DFT results

- GaGeBr5 (space group Cc): r2SCAN+rVV10 average Bader volume per Ga atom 13.0 Å³, average Bader volume per Ge atom 21.1 Å³, average Bader volume per Br atom 38.3 Å³
- Na5AuO3 (space group C2/m): r2SCAN average Bader volume per Na atom 9.0 Å³, average Bader volume per Au atom 29.7 Å³, average Bader volume per O atom 20.4 Å³
- C24H20I2N4O10 (space group P-1): r2SCAN+rVV10 average Bader volume per C atom 9.6 Å³, average Bader volume per H atom 4.8 Å³, average Bader volume per O atom 16.5 Å³, average Bader volume per N atom 11.3 Å³, average Bader volume per I atom 42.5 Å³
- NiP2O7 (space group P-1): r2SCAN+U average Bader volume per Ni atom 6.5 Å³, average Bader volume per P atom 2.8 Å³, average Bader volume per O atom 13.9 Å³
- Ca2Rh2Ge (space group C2/c): r2SCAN average Bader volume per Ca atom 14.1 Å³, average Bader volume per Rh atom 26.3 Å³, average Bader volume per Ge atom 21.8 Å³
- MgMo2Ir3 (space group P4/mmm): r2SCAN average Bader volume per Mg atom 5.0 Å³, average Bader volume per Mo atom 12.4 Å³, average Bader volume per Ir atom 19.7 Å³
- K2CdBrCl3 (space group Immm): r2SCAN+rVV10 average Bader volume per K atom 23.5 Å³, average Bader volume per Cd atom 15.3 Å³, average Bader volume per Br atom 34.9 Å³, average Bader volume per Cl atom 36.7 Å³
- K2LiCoH6 (space group P-3m1): r2SCAN average Bader volume per K atom 22.1 Å³, average Bader volume per Li atom 3.4 Å³, average Bader volume per Co atom 11.4 Å³, average Bader volume per H atom 11.3 Å³